Computed values

| crystal | system | theory | remark | result |
|---|---|---|---|---|
| vapor-phase SiCl2 insertion into a bond of WOF4 producing WO(SiCl2F)F3 | - | ωB97M-V//ωB97X-D3(BJ) | this method missed its lab check on transition metals' reaction enthalpies | ΔH of reaction at 298 K -139.6 kJ/mol; reaction Gibbs energy Δ_rG at 100 °C and 1 bar -81.5 kJ/mol; reaction Gibbs energy Δ_rG at 200 °C and 1 bar -65.1 kJ/mol; reaction Gibbs energy Δ_rG at 300 °C and 1 bar -48.6 kJ/mol; reaction Gibbs energy Δ_rG at 400 °C and 1 bar -32.2 kJ/mol |
| HBr-mediated In–P bond scission in the InP model cluster In(OH)2(H2O)-PH2 in water | via initial addition of the incoming ligand to the metal, 1 M etchant as a preformed complex, 3 added explicit waters | B3LYP-D4/C-PCM | this method missed its lab check; a lower path may exist; the metal has fewer neighbors than in many solids, so may react far more easily than its film; the metal may hold too few waters; ωB97M-V's barriers on metals are below measured ones | increase in Gibbs energy at 25 °C across the pair of points setting the barrier in ωB97M-V 149.4 kJ/mol |
| the gas-phase dissociative ionization e⁻ + NbCl5(OH2) → NbCl5⁺ + H2O + 2 e⁻ | - | B2GP-PLYP-D3(BJ)//ωB97X-D3(BJ) | not checked against measurements | thermochemical threshold at 0 K 10.78 eV |
| (2×1)-reconstructed Si(100) carrying one H on every dimer atom | etch step (*Si)2(*SiH)SiCl + Cl2(g) → (*Si)2SiCl2 + *SiHCl (Cl2 breaking the Si-Si dimer bond), surface unit cell of 1.18 nm² | r2SCAN+rVV10 | - | length of the new Si-Cl bond in the product (shorter of two) 2.07 Å; length of the new Si-Cl bond in the product (longer of two) 2.07 Å |